DFT-PBEsol run on MgGa₅ [R32], neutral Ga_Mg defect, periodic cell with 24 atoms finished: average outward relaxation of the first-neighbor shell around the defect = -0.021 Å, greatest distance moved by any host atom = 0.053 Å
DFT (LDA) run on TaSnSSe3 [Pm] (remark: doubtful: it includes the strain energy of another functional's geometry) finished: E_form = -0.60 eV per atom
HSE03+SOC run on HfTi₂C₂N(110) surface [I4mm], 8.8 Å slab (remark: doubtful: it includes the strain energy of another functional's geometry) finished: surface energy σ = 1.44 J/m^2
EAM (force field) run on TaCu₅(110) surface [P4/mmm], 7.7 Å slab finished: surface energy σ = 1.67 J/m^2
PET-OMat-S (machine-learned potential) run on ordered Cd₀.₇₅Hg₀.₂₅As₂ [C222] finished: E_form = -0.02 eV per atom
r²SCAN+SOC run on ThRuSi₃ [I4mm], neutral V_Si defect (5-fold site), periodic cell with 25 atoms finished: electronic density of states near the Fermi level (within about 0.4 eV) = 0.332 states/eV per atom
HSEsol run on Y₈PtSe₃S₄ [R3̄m] finished: electronic density of states near the Fermi level (within about 0.4 eV) = 0.387 states/eV per atom
PET-MAD-S 1.6 (machine-learned potential) run on Ca₃LaZn₈ [P3], neutral V_Zn defect (site 1 of 4), pure-element reservoirs, 36-atom supercell finished: defect formation enthalpy ΔH_f = 1.55 eV
DFT-r2SCAN run on Mg2GeO4 [Fd-3m], Cd substituting for Mg, 1 in 16 finished: lattice parameter a = 8.292 Å, average distance from the impurity site to the 6 nearest atoms = 2.225 Å, per-atom volume change ΔV/V_0 = 1.616 %
HISS+SOC run on cubic Rb₃Bi(110) surface, 6.3 Å slab (remark: doubtful: it includes the strain energy of another functional's geometry) finished: surface energy σ = 0.14 J/m^2
HSEsol run on LiMgBN₂(100) surface [I4̄m2], 3.8 Å slab finished: calculated band gap = 3.63 eV
DFT-r2SCAN run on Si₂Te [Cmcm], sheet, 1 layer thick finished: electronic density of states near the Fermi level (within about 0.2 eV) = 0.067 states/eV per atom
optPBE-vdW run on YBiO₃ [C2/c], Zn_Bi defect, 1 out of 8 finished: net μ_spin per cell = 1 μ_B, largest local magnetic moment (spin contribution) = 0.238 μ_B
r²SCAN+D3(BJ) run on Zr3Ti2S10 [C2/m] finished: bulk modulus B_0 = 39 GPa
DFT-PBEsol run on ScRh₂Ni [P4/mmm], Pt_Ni defect, 1 out of 8 finished: electronic density of states near the Fermi level (within about 0.4 eV) = 1.042 states/eV per atom
r²SCAN+rVV10 run on MgMnAu14 [P4/mmm], neutral Mg-on-Au antisite (site 2 of 5), 32-atom cell, from the pure elements (remark: doubtful: it includes the strain energy of another functional's geometry) finished: defect formation enthalpy ΔH_f = -1.39 eV
DFT-r2SCAN run on InGa₂AsSb₂ [Imm2] finished: atomic volume = 28.6 Å³/atom
r²SCAN+rVV10 run on famatinite-type In₀.₂₅Ga₀.₇₅N(100) surface, 4.6 Å slab finished: E_vac − E_VBM = 4.87 eV
DFT-PBEsol run on Mg₃Y₃PdGa₂ [P31m], neutral Pd_Mg defect, pure-element reservoirs, 27-atom supercell finished: defect formation enthalpy ΔH_f = -0.31 eV
DFT-PBEsol run on Sc₃AsTe(010) surface [P2₁/m], 5.9 Å slab finished: electronic density of states near the Fermi level (within about 0.2 eV) = 1.136 states/eV per atom
SOGGA run on CaIrInGa₂Al [Pmma], Zr_Ca defect, 1 out of 4 finished: electronic density of states near the Fermi level (within about 0.4 eV) = 0.233 states/eV per atom
DFT-PBEsol run on BaPbZr₂O₆ [Cm], H_O defect (site 4 of 4), 1 out of 18 finished: substitutional energy = 4.96 eV
HSE12s run on Sr₅Pt₂Sn [Fmmm], Ni_Pt defect, 1 out of 8 finished: electronic density of states near the Fermi level (within about 0.4 eV) = 0.500 states/eV per atom
DFT-r2SCAN run on GeS, neutral V_Ge defect in a sheet, 32-atom host supercell, Ge-rich regime finished: defect formation enthalpy ΔH_f = 2.37 eV